DFT results

- a-SiN:H ([H] = 20 at.%, cell composition Si44N62H26), reaction Si-H + H2S → Si-SH + H2 of one molecule with one Si-H bond, one representative scissile bond of 1.48 Å, first coordination shells: 1 H and 3 N around the attacked Si, 1 Si around the leaving H: rev-vdW-DF2 on r2SCAN+rVV10 geometries (remark: not checked against measurements; the glass is a bond-switching model) energy of the pre-reaction complex relative to the gas-phase molecule and the bare glass 0.59 eV
- otherwise clean silicon(001)-2×1, strained by +3.0% in-plane, reaction PH2* → PH* + H* (decomposition of an adsorbed fragment; the group's H moves to a surface Si atom that is two bonds from its site, and its P atom bonds to a surface Si atom that is two bonds from its site) at the two atoms of one dimer (Si-PH2 and Si-H), periodic surface cell, 2.51 nm²: r2SCAN+rVV10 (remark: this method missed its lab check on barriers; a bare dimer is flat rather than buckled in some state; a spin crossing wasn't calculated; a structure isn't fully relaxed; its electronic state is in doubt; on this stretched face a flat dimer may be lower) energy barrier of the reverse step 1.20 eV
- MgO (magnesium monoxide), Sr_Mg, neutral point defects, number density 1·10²⁰ cm⁻³: HSE06 (partly with r2SCAN force constants) + T-matrix and Boltzmann transport (remark: the same calculation in r2SCAN missed its lab check) decrease in the lattice contribution to the thermal conductivity at room temperature 27 %, extra thermal resistivity at room temperature 6.9 m K/kW
- CrB-type nickel monoboride: TASK (remark: not checked against measurements) ρ₀λ product along a (constant mean free path approximation) 14.0 ×10⁻¹⁶ Ω m², resistivity–mean free path product for transport along b, constant-λ approximation 10.5 ×10⁻¹⁶ Ω m², c-axis ρ₀λ figure of merit in the constant-mean-free-path approximation 8.59 ×10⁻¹⁶ Ω m², ρλ averaged over directions at constant λ 10.6 ×10⁻¹⁶ Ω m²